With RPBE + transition-state theory with a kT/h prefactor, we obtain for O vacancy near the amorphous SiO₂/amorphous InGaZnO₄ interface (5.9 Å into the amorphous SiO2 from interface 2, total charge 0, reaction: Si-Si + HF → Si-F + H-Si) (remark: one path at one site in one model; may include a change elsewhere in the stack; not checked against measurements) a log10 k_r (s⁻¹, ZPE-corrected, T = 125 °C) of -6.3 and a log10 k_r (s⁻¹, ZPE-corrected, T = 400 °C) of 1.8.